Computed values

Compound & Method & Remark & Eth (thermochemical, 0 K) [eV] \\
\hline
gas-phase dissociative electron attachment e⁻ + Co(MeCp) → Co⁻ + MeCp & B2GP-PLYP-D3(BJ)//ωB97X-D3(BJ) & not checked against measurements & 1.98 \\
reaction YO(OH)(g) + e⁻ → YO(g) + OH⁻(g) & ωB97M-V//ωB97X-D3(BJ) & not checked against measurements & 2.96 \\
gas-phase dissociative electron attachment e⁻ + MoO2(OEt) → MoO(OEt) + O⁻ & PBE0-D3(BJ)//ωB97X-D3(BJ) & not checked against measurements & 4.78 \\
gas-phase dissociative electron attachment e⁻ + MoCl4(OtBu) → MoCl3(OtBu) + Cl⁻ & ωB97M-V//ωB97X-D3(BJ) & not checked against measurements & -1.28 \\
Cl⁻ production by DEA to gas-phase Si(SiH₃)Cl with Si(SiH₃) as the neutral fragment & B2GP-PLYP-D3(BJ)//ωB97X-D3(BJ) & not checked against measurements & 0.75 \\
gas-phase dissociative electron attachment e⁻ + SnMe2(SiH3) → SnMe(SiH3)⁻ + CH3 & PBE0-D3(BJ)//ωB97X-D3(BJ) & not checked against measurements & 0.42 \\
gas-phase dissociative electron attachment e⁻ + PCl2(OiPr) → PCl2 + OiPr⁻ & CCSD(T)//ωB97X-D3(BJ) & not checked against measurements & 2.08 \\
reaction GeFI(g) + e⁻ → GeI⁻(g) + F(g) & ωB97M-V//ωB97X-D3(BJ) & not checked against measurements & 3.81 \\